Calculations on an O atom (bonded to C and Al, and to Si of the surface) of intact adsorbed AlMe2(OiPr) on am-SiO2 with a surface concentration of 4.1 Si-CH3 moieties per nm² (coverage 0.69 per nm²) with PBEsol ΔSCF on r2SCAN+rVV10 geometries (remark: not checked against measurements; one small patch, and a learned potential made the glass) yield a core-level O 1s binding-energy shift (relative to O bonded to C and Al in gaseous AlMe2(OiPr)) of 1.04 eV.
With r2SCAN, we obtain for Y on Zn's site in ZnInGaO4 [R3m] a Bader charge of the Y atom (defect charge +1) of 2.19 e.
Calculations on the reaction Al(CH2CHCH2)(N(CH3)2)* → Al(CH2CHCH2)* + N(CH3)2* on Al/Ni-terminated NiAl(110) with rev-vdW-DF2 (remark: this method puts whole depositions too far uphill) yield a reaction energy (each species adsorbed separately) of 0.81 eV.
With PBEsol + Boltzmann transport, we obtain for ZrSi2-type LuGe2 (remark: the same calculation in r2SCAN missed its lab check) a phonon-limited resistivity at 673 K (along a) of 44.5 μΩ cm, a phonon-limited resistivity at 673 K (along b) of 66.1 μΩ cm, a phonon-limited resistivity at 673 K (along c) of 31.1 μΩ cm and a phonon-limited resistivity at 673 K (averaged over directions) of 43.0 μΩ cm.
With rev-vdW-DF2, we obtain for splitting of Al(CH3)2F* into co-products Al(CH3)F* and CH3* on the (321) face of molybdenum a Al-C distance in the transition state (breaking bond) of 2.37 Å, a magnitude of the transition state's imaginary frequency (rigid slab) of 151 cm-1, a net Bader charge on the adsorbate in the transition state of -0.37 e and a zero-point correction to the forward barrier of -0.02 eV.
With HSE06, we obtain for LuNiAl [#189] (r2SCAN structure) a ballistic conductance per area (across the (0001) plane) of 0.780 ×10¹⁵ S/m², a ballistic conductance per area (across the (10-10) plane) of 0.439 ×10¹⁵ S/m², a ballistic conductance per area (across the (11-20) plane) of 0.445 ×10¹⁵ S/m² and a ballistic conductance per area (across the (10-11) plane) of 0.769 ×10¹⁵ S/m².
With RPBE, we obtain for interstitial B in Ru [P63/mmc] (remark: not checked against measurements) a formation energy relative to that of B's most stable site of 0.00 eV.
Calculations on gaseous BH2(py) (name: dihydrido(pyridine)boron) with ωB97M-V//ωB97X-D3(BJ) (remark: not checked against measurements) yield an adiabatic ionization energy of 6.01 eV.
Calculations on an isolated pair of neutral Co and Os atoms (lowest electronic state found, spin-unrestricted) with scalar-relativistic CCSD(T) (remark: unlike r2SCAN's) yield a net number of unpaired spins (1 Å apart) of 1 and a net number of unpaired spins (1.5 Å apart) of 1.
Calculations on the gas-phase reaction Si(NMe2)(OiPr)3 → Si(NMe2)(OiPr)2 + OiPr with PBE0-D3(BJ) (remark: not checked against measurements) yield a bond dissociation enthalpy at 298 K of 492.8 kJ/mol and a reaction entropy at 298 K and 1 bar of 209 J/(mol K).
With RPBE, we obtain for the Al vacancy on Al-terminated L10 TiAl(100) (ideal cut, lowest-energy termination) (remark: the same calculation in r2SCAN missed its lab check on pure metals' adatoms; uses lower magnetic states in which it wasn't relaxed) a migration barrier (along [010]) of 0.91 eV, an activation energy of diffusion, formation plus migration (along [010], stoichiometric crystal at 300 °C) of 1.77 eV, a migration barrier (across [010]) of 1.70 eV and an activation energy of diffusion, formation plus migration (across [010], stoichiometric crystal at 300 °C) of 2.56 eV.
Calculations on the gas-phase ligand exchange MoF5 + BH3 → MoHF4 + BH2F with PW6B95-D3(BJ)//ωB97X-D3(BJ) (remark: not checked against measurements) yield a reaction enthalpy at 298 K of -64.5 kJ/mol.
Calculations on an unsaturated bond on a C atom bonded to three Si atoms, close to the interface of SiO2 on the polar faces of 4H-SiC, model 4 (0.9 Å into the 4H-SiC from interface 2, the C face, (000-1), of 4H-SiC against SiO2) with r2SCAN (remark: one site in one model; shallow levels aren't counted) yield a stable charge with the Fermi level at the VBM of 4H-SiC of 0.00 e and a stable charge with the Fermi level at the CBM of 4H-SiC of -1 e.
With DD-PBE0, we obtain for F occupying the oxygen site in a-Ga2O3 (at an O site originally bonded to Ga at 1.86 Å, Ga at 1.89 Å, Ga at 1.96 Å) (remark: a learned potential made the glass; not checked against measurements; one site in one model; includes a lasting rearrangement of the glass) a transition level below conduction band (+1/-1) of 0.42 eV.
With DD-RSH-CAM, we obtain for the iron interstitial in wurtzite ZnO [#186] (remark: this charge state isn't settled) a distance from the Fe atom to its nearest neighbour, O (charge +3) of 1.83 Å and a distance from the Fe atom to its nearest neighbour, O (charge +2) of 1.90 Å.
With r2SCAN on HSE06 geometries, we obtain for Cd on Si's site in diamond cubic Si [Fd-3m] (charge -1, spin 1/2, about Cs symmetry, nucleus: Si with 3 Si at 2.32 to 2.33 Å and 1 Cd at 2.61 Å, with the most spin) (remark: sensitive to the k-mesh) a net spin on the atom (in its Voronoi cell) of 0.316 electrons.
Calculations on a lone copper adatom at a close-packed Cu(100) step with PBEsol yield an energy at the step's foot relative to the terrace of -0.446 eV.
With r2SCAN on HSE06 geometries, we obtain for a nitrogen-site vacancy next to an oxygen-for-nitrogen substitution in beta-Si3N4 (charge -1, spin 1/2, on the N site with 3 Si at a mean 1.73 Å and the N site with 3 Si at a mean 1.74 Å, about Cs symmetry, nucleus: N with 3 Si at 1.72 to 1.74 Å, 3.77 Å from the atom with the most spin, mean of 2 alike) (remark: in a test radical the isotropic part was over 25% off the all-electron value) an isotropic ¹⁴N hyperfine coupling a of 2.49 MHz and an axial ¹⁴N hyperfine coupling b (A∥ = a + 2b) of 0.64 MHz.
With RPBE//rev-vdW-DF2, we obtain for the reaction SiCH3* + H* → CH4* + Si* on Si-terminated tetragonal MoSi2(112) precovered with 14.5 O per nm² (1.24 nm² cell) (remark: the surface itself rearranges; the layer rearranges into a higher form than its reference, and a lower one may exist; the layer has a lower arrangement that the search missed; may include a further rebuilding of the surface; the products may have a lower form, or attract) a reverse activation barrier from the separately adsorbed products of 1.12 eV.
Calculations on an isolated pair of neutral He and Al atoms (lowest electronic state found, relative to the separate atoms) with scalar-relativistic Hartree-Fock (remark: not checked against measurements) yield an interaction energy (0.6 Å apart) of 67.28 eV, an interaction energy (0.7 Å apart) of 41.40 eV, an interaction energy (0.8 Å apart) of 25.68 eV, an interaction energy (0.9 Å apart) of 16.15 eV, an interaction energy (1 Å apart) of 10.37 eV and an interaction energy (1.1 Å apart) of 6.842 eV.
Calculations on a C atom (bonded to 3 H and C) of intact adsorbed (1,3-cyclohexadiene)(methylcyclopentadienyl)iridium on 0.25 ML O(fcc)/Ir(111)-(2×2) (coverage 0.98 per nm²) with r2SCAN on r2SCAN+rVV10 geometries yield a Bader charge of C (ground state) of 0.02 e.
With r2SCAN+rVV10, we obtain for V_Se in free-standing phosphorene-like (puckered) monolayer SnSe (remark: one charge is never the lowest in HSE06 (negative U); such values missed their lab check) a transition level above valence band (0/-1) of 1.06 eV, a transition level below conduction band (0/-1) of 0.32 eV and a transition level relative to the vacuum level (0/-1) of -3.59 eV.
With r2SCAN molecular dynamics, we obtain for one impact of a neutral 6.8 eV Xe atom on bare Pt(111) (incident at 30° from the normal, on a line that passes 0.61 Å from Pt at the top and 0.42 Å from Pt 2.3 Å below the top, slab at 0 K) (remark: not checked against measurements; one trajectory, not a mean) a number of the slab's bonds left broken of 0.00.
With LAK on r2SCAN geometries, we obtain for a Zn atom (bonded to 4 O; 2.32 Å from the defect) at interstitial H (charge +1; as a hydroxyl; nearest metals Zn at 2.3 Å, Zn at 2.4 Å, In at 2.4 Å, Zn at 2.4 Å and In at 2.8 Å) in amorphous indium zinc oxide with an atomic In:Zn ratio of 1:2 (remark: such values missed their lab check; a learned potential made the glass; the sign means little, as η is near 1) a quadrupole coupling C_Q of ⁶⁷Zn of 10.4 MHz.
With RPBE//rev-vdW-DF2, we obtain for adsorbed Ti(NH2)F on N/Ti-terminated TiN(100) (remark: the same calculation in rev-vdW-DF2 missed its lab check) a formation energy (against Ti(s), HF(g), NH3(g) and H2(g)) of -1.90 eV.
With ωB97X-D3(BJ), we obtain for the gas-phase ligand exchange Cu(dmap)2 + BH3 → CuH(dmap) + BH2OCH(CH2N(CH3)2)(CH3) (dmap: 1-dimethylamino-2-propoxide) a reaction entropy at 298 K and 1 bar of 34.7 J/(mol K) and a zero-point contribution to the reaction enthalpy of 12.8 kJ/mol.
Calculations on the reaction SiF* + H* → HF* + Si* on Si-terminated MnP-type RhSi(011) (axes b < a < c) with harmonic transition-state theory on rev-vdW-DF2 (remark: this method missed its lab check on barriers) yield a log10 of the forward rate constant in s⁻¹ (200 °C, per site at unit coverages) of -5.5, a log10 of the forward rate constant in s⁻¹ (300 °C, per site at unit coverages) of -2.2, a log10 of the forward rate constant in s⁻¹ (400 °C, per site at unit coverages) of 0.1 and a log10 of the backward rate constant in s⁻¹ (300 °C, per site at unit coverages) of 7.6.
With DD-RSH-CAM, we obtain for a tin-for-tellurium substitution in zinc-blende CdTe [#216] (remark: a charge may not be stable; a further charge may be stable) a highest stable charge of 4 e and a lowest stable charge of -2 e.
Calculations on P63mc 4H-SiC with 1.56% substitution of Si by Ga (7.6×10²⁰ cm⁻³) (periodic array of neutral dopants, site beside 4 C (hexagonal), at the undoped r2SCAN lattice, site symmetry 3m, no spin-orbit coupling) with HSE06 on r2SCAN geometries (remark: this method missed its lab check; another form is close in energy, and other methods may prefer it) yield a calculated change in the band gap (undoped host with as many holes in jellium) of -0.021 eV, an optical effective mass (undoped host with as many holes in jellium) of 1.02 m_e and a unscreened plasma energy (undoped host with as many holes in jellium) of 1.01 eV.
With binary-encounter-Bethe (BEB) theory on Hartree-Fock orbitals with an ωB97M-V threshold, we obtain for gaseous Ta(SH)2 (name: bis(sulfanyl)tantalum) (remark: not checked against measurements; Hartree-Fock's electronic state may differ from DFT's; a ground state's spin is unsure) an electron-impact ionization rate coefficient (Maxwellian electrons, kT = 2 eV) of 8.3e-16 m³/s, an electron-impact ionization rate coefficient (Maxwellian electrons, kT = 3 eV) of 5.2e-15 m³/s, an electron-impact ionization rate coefficient (Maxwellian electrons, kT = 5 eV) of 2.7e-14 m³/s and an electron-impact ionization rate coefficient (Maxwellian electrons, kT = 10 eV) of 1.2e-13 m³/s.
With ωB97X-D3(BJ), we obtain for gaseous GaBr2I (name: dibromoiodogallium) a Ga-Br distance (center to ligand) of 2.254 Å, a Ga-I distance of 2.431 Å, a Br-Ga-Br angle of 119 degrees, a smallest Br-Ga-I angle of 120 degrees and a largest Br-Ga-I angle of 121 degrees.
Calculations on the reaction SiH4* + I* → SiH3* + HI* on Si-terminated ZrSi2(021) (axes c < a < b) with harmonic transition-state theory on RPBE//rev-vdW-DF2 yield a log10 of the forward rate constant in s⁻¹ (200 °C, per site at unit coverages) of -5.3, a log10 of the forward rate constant in s⁻¹ (300 °C, per site at unit coverages) of -2.4, a log10 of the forward rate constant in s⁻¹ (400 °C, per site at unit coverages) of -0.3 and a log10 of the backward rate constant in s⁻¹ (300 °C, per site at unit coverages) of 3.1.